DFT results

Calculations on the elementary step RhCl(CO)2* → Rh(CO)2* + Cl* on Zn-covered Rh(111) with 15.9 preadsorbed Zn atoms per nm² (cell cross-section 1.01 nm^2) with harmonic transition-state theory on rev-vdW-DF2 (remark: this method missed its lab check on clean surfaces' barriers; it may split as it lands; may be too fast, as any rise to the separated fragments isn't counted) yield a log10 kf(200 °C) in s⁻¹ of 12.0, a log10 kf(300 °C) in s⁻¹ of 12.1 and a log10 kf(400 °C) in s⁻¹ of 12.2.